## KCuOsCl6 (No. 5)
r²SCAN+rVV10 results
effective density of valence states at 300 K: 3.2e+20 per cm³
distance to the next valence band of its spin: 0.12 eV
distance to the valence top of the other spin: 0.35 eV

## Na2PuF6 (No. 71)
r²SCAN results
effective density of valence states at 300 K: 6.7e+20 per cm³
distance to the next valence band of its spin: 0.41 eV
distance to the valence top of the other spin: 2.13 eV

## ScCrAsO6 (No. 102)
r²SCAN+U results
effective density of valence states at 300 K: 6.5e+19 per cm³
distance to the next valence band of its spin: 0.00 eV
distance to the valence top of the other spin: 0.12 eV

## Ba2FeV2O9 (No. 11)
r²SCAN+U results
effective density of valence states at 300 K: 1.7e+20 per cm³
distance to the next valence band of its spin: 0.14 eV
distance to the valence top of the other spin: 0.20 eV

## CsVMoF6 (Imma)
r²SCAN+U results
effective density of valence states at 300 K: 5.7e+20 per cm³
distance to the next valence band of its spin: 0.15 eV

## K2GeVF6 (P-1)
r²SCAN+U results
effective density of valence states at 300 K: 1.2e+21 per cm³
distance to the next valence band of its spin: 0.00 eV
distance to the valence top of the other spin: 2.44 eV

## CaMoF5 (No. 15)
r²SCAN+U results
effective density of valence states at 300 K: 2.7e+20 per cm³
distance to the next valence band of its spin: 0.13 eV

## Ba2CaCr2F14 (No. 13)
r²SCAN+U results
effective density of valence states at 300 K: 6e+20 per cm³
distance to the next valence band of its spin: 0.00 eV
distance to the valence top of the other spin: 0.29 eV

## Rb2MnFeBr6 (No. 12)
r²SCAN+U+rVV10 results
effective density of valence states at 300 K: 2.4e+20 per cm³
distance to the next valence band of its spin: 0.21 eV
distance to the valence top of the other spin: 0.28 eV

## RaPu(PO4)2 (No. 15)
r²SCAN results
effective density of valence states at 300 K: 9.8e+20 per cm³
distance to the next valence band of its spin: 0.00 eV
distance to the valence top of the other spin: 0.37 eV

## Li4MgNi3O8 (No. 13)
r²SCAN+U results
effective density of valence states at 300 K: 2.5e+19 per cm³
distance to the next valence band of its spin: 0.15 eV
distance to the valence top of the other spin: 1.00 eV

## NaScVBr6 (No. 163)
r²SCAN+U+rVV10 results
effective density of valence states at 300 K: 9.7e+20 per cm³
distance to the next valence band of its spin: 0.00 eV
distance to the valence top of the other spin: 1.45 eV

## CaNb2F12 (No. 5)
r²SCAN+rVV10 results
effective density of valence states at 300 K: 4.3e+21 per cm³
distance to the next valence band: 0.01 eV

## Ba2V3HP6O22 (No. 2)
r²SCAN+U results
effective density of valence states at 300 K: 3.5e+20 per cm³
distance to the next valence band of its spin: 0.13 eV
distance to the valence top of the other spin: 1.85 eV

## VCl2F2 (No. 13)
r²SCAN+U+rVV10 results
effective density of valence states at 300 K: 1.9e+20 per cm³
distance to the next valence band of its spin: 0.00 eV
distance to the valence top of the other spin: 1.08 eV

## Ba2UPuS6 (P21/c)
r²SCAN+rVV10 results
effective density of valence states at 300 K: 9.7e+19 per cm³
distance to the next valence band of its spin: 0.00 eV
distance to the valence top of the other spin: 1.40 eV

## Tl3Zn2CrF9 (C2/m)
r²SCAN+U results
effective density of valence states at 300 K: 1.9e+20 per cm³
distance to the next valence band of its spin: 1.08 eV
distance to the valence top of the other spin: 2.61 eV

## InGa2UCl8 (No. 10)
r²SCAN+rVV10 results
effective density of valence states at 300 K: 1.9e+20 per cm³
distance to the next valence band of its spin: 0.01 eV

## CsPuS2 (No. 166)
r²SCAN+rVV10 results
effective density of valence states at 300 K: 1.3e+19 per cm³
distance to the next valence band of its spin: 0.48 eV
distance to the valence top of the other spin: 2.08 eV

## Ca2BiCrO6 (Cmc21)
r²SCAN+U results
effective density of valence states at 300 K: 3.9e+20 per cm³
distance to the next valence band of its spin: 0.00 eV
distance to the valence top of the other spin: 1.13 eV

## LiNpF6 (Fm-3m)
r²SCAN results
effective density of valence states at 300 K: 9e+20 per cm³
distance to the next valence band of its spin: 0.49 eV
distance to the valence top of the other spin: 2.72 eV

## Li3AmBr6 (No. 5)
r²SCAN+rVV10 results
effective density of valence states at 300 K: 1.1e+20 per cm³
distance to the next valence band of its spin: 0.01 eV
distance to the valence top of the other spin: 0.98 eV

## Li2MnV(P2O7)2 (P1)
r²SCAN+U results
effective density of valence states at 300 K: 3.2e+20 per cm³
distance to the next valence band of its spin: 0.16 eV
distance to the valence top of the other spin: 1.66 eV

## ZnMnCr2F8 (C2/m)
r²SCAN+U results
effective density of valence states at 300 K: 3.4e+21 per cm³
distance to the next valence band of its spin: 0.01 eV
distance to the valence top of the other spin: 1.90 eV